First-principles data

Task: estimate the rev-vdW-DF2 result for the reaction SiH3Cl* → SiH3* + Cl* on Si-terminated tetragonal WSi2(112) precovered with 12.9 O per nm² (1.24 nm² cell) (remark: the surface itself rearranges; may include a further rebuilding of the surface).
Answer: Si-Cl distance in the transition state (breaking bond) 2.73 Å, magnitude of the transition state's imaginary frequency (rigid slab) 150 cm-1, net Bader charge on the adsorbate in the transition state -0.33 e and zero-point correction to the forward barrier -0.04 eV

Task: estimate the rev-vdW-DF2 result for the reaction SiH2Cl2* → SiH2Cl* + Cl* on Si-terminated CoSi2(111) precovered with 3.6 CO per nm² (cell cross-section 1.12 nm^2).
Answer: Si-Cl distance in the transition state (breaking bond) 2.25 Å, magnitude of the transition state's imaginary frequency (rigid slab) 159 cm-1, net Bader charge on the adsorbate in the transition state -0.20 e and zero-point correction to the forward barrier -0.04 eV

Q: What does rev-vdW-DF2 give for SiH2Cl2* → SiH2Cl* + Cl* on Br-precovered, Si-terminated Mo3Si(110) (7.4 Br/nm²) (cell cross-section 1.35 nm^2)?
A: The Si-Cl distance in the transition state (breaking bond) is 2.85 Å, the magnitude of the transition state's imaginary frequency (rigid slab) is 94 cm-1, the net Bader charge on the adsorbate in the transition state is -0.62 e and the zero-point correction to the forward barrier is -0.04 eV.

Q: What does rev-vdW-DF2 give for the reaction SiCl* → Cl* + Si* on Ru/Si-terminated CsCl-type RuSi(110) precovered with 6.2 P per nm² (0.97 nm² cell) (remark: the barrier may be too high, as the path starts above the reactants' lowest state; the surface itself rearranges)?
A: The Si-Cl distance in the transition state (breaking bond) is 2.97 Å, the magnitude of the transition state's imaginary frequency (rigid slab) is 87 cm-1, the net Bader charge on the adsorbate in the transition state is -0.10 e and the zero-point correction to the forward barrier is -0.04 eV.